Computed values

Ag₂Zn₂Sn intermetallic (P4/mbm, tetragonal) by GGA-PBEsol → volume per atom 17.7 Å^3/atom
Co₂Ni intermetallic (I4₁/amd, tetragonal), (001) surface plane, film thickness 10.3 Å by GGA-PBEsol → E_vac − EF 4.81 eV
YCo₂AlC (yttrium cobalt aluminum carbide) (Cmcm, orthorhombic), (100) surface plane, film thickness 5.7 Å by HSE → E_vac − EF 4.16 eV
Ca₃Ag₂Ge₄ (calcium silver germanide) (C2/m, monoclinic) by r²SCAN → volume per atom 22.2 Å^3/atom